Simulation summary

crystal	system	functional	remark	thermochemical threshold at 0 K [eV]
the gas-phase ion-pair formation e⁻ + Zn(acac) → Zn⁺ + acac⁻ + e⁻	acac: acetylacetonato	B2GP-PLYP-D3(BJ)//ωB97X-D3(BJ)	not checked against measurements	8.29
the gas-phase dissociative ionization e⁻ + Co(CO)2(NO) → Co(CO)(NO)⁺ + CO + 2 e⁻	-	ωB97M-V//ωB97X-D3(BJ)	not checked against measurements; unsure, as CCSD(T) disagrees; spin-contaminated	8.41
gas-phase SiF$_{3}$⁺ production via e⁻ + SiF$_{3}$(OH) → SiF$_{3}$⁺ + OH + 2e⁻	-	B2GP-PLYP-D3(BJ)//ωB97X-D3(BJ)	not checked against measurements	14.99
dissociative electron ionisation of isolated InCl$_{3}$(PH$_{3}$) (products: InCl$_{3}$, PH$_{3}$⁺, 2 e⁻)	-	ωB97M-V//ωB97X-D3(BJ)	not checked against measurements	10.52
gas-phase dissociative ionization e⁻ + Ta(NEt)Br3 → TaBr3 + NEt⁺ (rearranged) + 2 e⁻	-	r²SCAN-D4//ωB97X-D3(BJ)	not checked against measurements; a ground state's spin is unsure	13.02
gas-phase ion-pair formation e⁻ + ZnEt(NCO) → ZnEt⁺ + NCO⁻ + e⁻	-	PBE0-D3(BJ)//ωB97X-D3(BJ)	not checked against measurements	8.04
SH⁺ + La + 2e⁻ fragmentation channel of gas-phase La(SH) under electron ionization	-	PBE0-D3(BJ)//ωB97X-D3(BJ)	not checked against measurements; an atom's spin-orbit lowering may be too small	14.17
Ge(OH)$_{3}$⁻ + H dissociation channel of electron attachment to an isolated GeH(OH)$_{3}$ molecule	-	PBE0-D3(BJ)//ωB97X-D3(BJ)	not checked against measurements	0.98
GeF$_{2}$⁻ + H dissociation channel of electron attachment to an isolated GeHF$_{2}$ molecule	-	r²SCAN-D4//ωB97X-D3(BJ)	not checked against measurements	0.29
gas-phase ion-pair formation e⁻ + Te(vinyl)Cl → Te(vinyl)⁺ + Cl⁻ + e⁻	-	ωB97M-V//ωB97X-D3(BJ)	not checked against measurements	7.26
the gas-phase dissociative ionization e⁻ + SiH2(NHtBu) → SiH2 + NHtBu⁺ (rearranged) + 2 e⁻	-	ωB97M-V//ωB97X-D3(BJ)	not checked against measurements	8.03
reaction (COF)$_{2}$(g) + e⁻ → OCFCO(g) + F⁻(g)	parent molecule: oxalyl fluoride	CCSD(T)//ωB97X-D3(BJ)	not checked against measurements	1.60